DFT results

## AlH₃Br* ⟶ AlH₃* + Br* at the Al-terminated (110) facet of γ-phase TiAl
harmonic transition-state theory on r2SCAN+rVV10//rev-vdW-DF2 results
remark: the same calculation in rev-vdW-DF2 missed its lab check on barriers; the slab's lower magnetic state isn't used
log10 of the backward rate constant in s⁻¹ (300 °C, per site at unit coverages): 11.6

## reaction Si(OH)₃-OH + F⁻ (Si–O cleavage, aq), 3 further explicit waters, etchant at 1 mol/L, associative path
LC-ωPBE-D3(BJ)/SMD//B3LYP-D4 results
remark: this method missed its lab check
Gibbs energy barrier at 25 °C (largest rise from the reactants or any minimum reached first): 82.8 kJ/mol
log10 of the Eyring rate per bond in s⁻¹ (25 °C, 1 mol/L of etchant): -1.7

## a-Ga-Zn-O (cation ratio Ga:Zn = 1:2), Zn atom (bonded to 5 O at 1.99 to 2.13 Å), defect-free, quenched sample 1
r2SCAN with semicore states results
remark: such values missed their lab check; a learned potential made the glass
quadrupole coupling C_Q of ⁶⁷Zn: 14.6 MHz

## gas-phase dissociative ionization e⁻ + InH2(NHMe) → InH(NHMe) + H⁺ + 2 e⁻
ωB97M-V//ωB97X-D3(BJ) results
remark: not checked against measurements
thermochemical threshold energy at 0 K: 16.55 eV

## the reaction Cu(dmap)2* → Cu(CH3N(CH3)CH2C(CH3)O)(dmap)* + H* on Cu(111), dmap: 1-dimethylamino-2-propoxide
harmonic transition-state theory on rev-vdW-DF2 results
remark: this method missed its lab check on barriers
log10 of the forward rate constant in s⁻¹ (200 °C): 6.4
log10 of the forward rate constant in s⁻¹ (300 °C): 7.6
log10 of the forward rate constant in s⁻¹ (400 °C): 8.5
log10 of the backward rate constant in s⁻¹ (300 °C, per site at unit coverages): 6.5
log10 of the reaction probability per collision from the gas (300 °C): 0.0

## the aqueous equilibrium [Cu(CH2N5)(H2O)] + CH2N5⁻ ⇌ [Cu(CH2N5)2]⁻ + H2O, ligand, in any protonation state: 5-aminotetrazolate
PBE0-D3(BJ)/SMD//B3LYP-D4 with no outer waters results
remark: the same calculation in ωB97M-V/SMD missed its lab check; the method's mean absolute error on like measurements is 8.8 log units
log10 of the binding constant at 25 °C: 8.8

## reaction TaHCp2* → TaCp2* + H* on Si-terminated TaSi2(10-12)
rev-vdW-DF2 results
remark: this method missed its lab check; the barrier may be too low, as DFT didn't follow the whole path; the barrier may be far too high, as the path may not begin at the reactant's lowest pose
activation barrier from the adsorbed reactant: 0.93 eV

## reaction CH3C(CH2)C(CH2)(CH3)O* → dmbd* + O* on Ru(0001), dmbd: 2,3-dimethylbutadiene
optB88-vdW//rev-vdW-DF2 results
remark: the same calculation in rev-vdW-DF2 missed its lab check
activation barrier from the adsorbed reactant: 0.37 eV

## adsorbate-free Si(100) with buckled Si-Si dimers in a p(2×2) arrangement, surface Si atom (bonded to 3 Si, and to F of the adsorbate; 0.5 Å below the adsorbate-free surface's top heavy atom) beside intact adsorbed SiMe3F, coverage 0.85 per nm²
HSE06 ΔSCF on r2SCAN+rVV10 geometries results
remark: its lab check passed, but had no case like this; at best metastable, as a reacted form is lower
core-level Si 2p3/2 binding energy (from the vacuum level of the adsorbate-free surface, calibrated to one measured line): 105.43 eV
core-level Si 2p3/2 binding-energy shift (relative to the substrate's own line): 1.13 eV

## Mo(110) with 5.4 Cl per nm² on its terrace, etch step *MoCl3 + *Cl → MoCl4(g) (the Mo is an adatom, and takes Cl from the terrace), 1.12 nm² cell
r2SCAN+rVV10 results
remark: not checked against measurements; a structure isn't fully relaxed; the open-shell product is less sure
desorption energy of the gaseous product: 5.02 eV

## low-cristobalite SiO₂(101) carrying 4.9 single silanol (≡Si–OH) sites per nm², etch step (*O)2SiF2 + PF5(g) → (*O)SiF3 + *OPF4 (PF5 breaking the Si-O back bond; once the site has reacted with 1 HF), 1.63 nm² cell
RPBE//r2SCAN+rVV10 results
remark: r2SCAN+rVV10 missed its lab check on barriers; a barrierless path may exist
activation barrier (from the adsorbed state): 2.47 eV
transition-state energy (relative to the separated reactants): 2.67 eV
reverse barrier: 1.16 eV
overall barrier (largest rise from any state to a later one): 2.67 eV

## Hf(NMe2)4 adsorbed on bare amorphous InGaZnO4, coverage 0.86 per nm², intact
HSE06-D3//r2SCAN+rVV10 results
remark: not checked against measurements; partly dissociated, with a bond stretched by over 18%; one small patch, and a learned potential made the glass
adsorption energy (negative if bound): -4.24 eV

## gas-phase reaction [Zr(nPr)4]2 → 2 Zr(nPr)4
r2SCAN-D4//PBE0-D3(BJ) results
remark: not checked against measurements
dissociation enthalpy at 298 K: 53.9 kJ/mol

## hydroxylated wurtzite ZnO(0001), with 5.6 bridging OH per nm², reaction Hf(NMe2)4 → Hf(NMe2)3* + NMe2* (with further changes of bonds; Hf(NMe2)4 = tetrakis(dimethylamido)hafnium), 1.08 nm² cell, gas at 10 Pa
transition-state theory on r2SCAN+rVV10 results
remark: this method missed its lab check on sticking probabilities; crowded by its periodic images; includes a rearrangement of the surface; the polar slab has an unscreened field; the saddle may be that of another motion; with estimated vibrations
Arrhenius activation energy of the reaction from the adsorbed state (250 °C): 0.47 eV
log10 of the prefactor of the reaction from the adsorbed state in s⁻¹ (250 °C): 12.4
log10 of the rate constant of the reaction from the adsorbed state in s⁻¹ (250 °C): 7.8

## α-gallium(III) nitride, iron interstitial
DD-RSH-CAM results
remark: a lower state may be missing; this method missed its lab check on levels
emission width at 300 K (hole capture at charge +1): 0.53 eV

## t-phase Hf₀.₅Zr₀.₅O₂ (space group P42/nmc) with 6.25 cation% Ti, clamped to the polar phase's (111) plane at +1% biaxial strain, in its own lowest orientation, one quasi-random Hf15Zr15Ti2O64 cell
GGA-PBEsol results
remark: not checked against measurements; the tetragonal cell is distorted, and is tetragonal only on average
mean optical permittivity: 5.43

## polar orthorhombic Hf₀.₅Zr₀.₅O₂ (space group 29) with cation-site La at 6.25% and compensating O vacancies on 1.56% of the O sublattice, (111) film at +2% biaxial strain, one quasi-random Hf15Zr15La2O63 cell, uniform polarization reversal with the polar and spacer layers swapping roles
HSE06 on r2SCAN+rVV10 geometries results
theoretical band gap (at the transition state): 5.00 eV

## the aqueous cleavage of the Si-O bond of Si(OH)F2-OSiH3 (a cluster model of SiO2) by two HF, 3 further explicit waters, etchant at 1 mol/L, its parts already together, associative path
ωB97M-V/SMD//B3LYP-D4 results
remark: this method missed its lab check
gas-phase electronic part of the Gibbs energy barrier at 25 °C: 11.5 kJ/mol
continuum solvation part of the Gibbs energy barrier at 25 °C: -38.4 kJ/mol
zero-point part of the Gibbs energy barrier at 25 °C: 8.8 kJ/mol
thermal enthalpy part of the Gibbs energy barrier at 25 °C: -1.2 kJ/mol
entropic (-TΔS) part of the Gibbs energy barrier at 25 °C: 55.6 kJ/mol

## H_Cu defect 1.0 Å beneath the Al-terminated (001) surface of θ-CuAl₂, H sits at the side of the vacancy, whose formation is included
BEEF-vdW on rescaled rev-vdW-DF2 geometries results
remark: the same calculation in rev-vdW-DF2 missed its lab check on pure metals
substitution energy (H taken from gaseous ½ H2, Cu returned to solid Cu): 1.08 eV
segregation energy (from the like site 3.5 Å deep, negative if this site is favored): -0.50 eV

## amorphous Si₃N₄ surface with 4.3 NH₂ nm⁻² and 4.3 NH nm⁻², reaction [C4H10O3Si]H* + Ru(EtCp)2 → [C4H10O3Si]Ru(EtCp)* + EtCpH (Ru(EtCp)2 = bis(ethylcyclopentadienyl)ruthenium) at a full inhibitor layer of butyltrihydroxysilane (bound by Si(nBu)(OH)3 + NH2* → SiC4H11O3* + NH3; 3.4 per nm²), less one molecule per cell,, 1.16 nm² cell, gas at 10 Pa
transition-state theory on optB88-vdW//r2SCAN+rVV10 results
remark: not checked against measurements; its edge-sharing tetrahedra may be unusually reactive; one patch of a glass that a learned potential made; the reference layer relaxed to a lower form; the slab has a lower form; with estimated vibrations
Arrhenius activation energy of the reaction from the adsorbed state (250 °C): 2.06 eV
log10 of the rate constant of the reaction from the adsorbed state in s⁻¹ (250 °C): -6.9
log10 of the reverse rate constant in s⁻¹ (250 °C): 4.7
Arrhenius activation energy of desorption of the gaseous product (250 °C): 1.86 eV
log10 of the rate constant of desorption of the gaseous product in s⁻¹ (250 °C): 0.5
log10 of the forward rate per site in s⁻¹, ignoring the reverse reaction (250 °C): -7.1

## hexagonal lanthana, carbon interstitial, in the growth that favours it most, with chemical potentials relative to the elements of 0 eV for C
r2SCAN with HSE06 band edges results
remark: a lower state may be missing; not checked against measurements
formation energy with Fermi level at valence band top (charge +4): -7.00 eV
formation energy with Fermi level at valence band top (charge +3): -3.67 eV
formation energy with Fermi level at valence band top (charge +2): -1.31 eV
formation energy with Fermi level at valence band top (charge +1): 1.85 eV
formation energy with Fermi level at valence band top (charge 0): 4.31 eV
formation energy with Fermi level at valence band top (charge -1): 7.90 eV

## bare W(110), reaction SiH3(NSi2H6) → SiH3* + NSi2H6*, 1.13 nm² cell
r2SCAN+rVV10 results
remark: not checked against measurements; other bonds change too
reaction energy (from the separated reactants to the adsorbed products): -6.46 eV

## half-Heusler MgNiBi
r²SCAN results
remark: not checked against measurements
electron-phonon coupling constant λ: 0.290
transport electron-phonon coupling constant λ_tr: 0.283
logarithmic average phonon energy ω_log: 14.1 meV

## gaseous Cu(acac)2, name: bis(acetylacetonato)copper
PBE0-D3(BJ)//ωB97X-D3(BJ) results
remark: not checked against measurements
vertical ionization energy: 7.84 eV
vertical electron affinity: 0.26 eV
adiabatic electron affinity: 1.11 eV
anion vertical detachment energy: 2.26 eV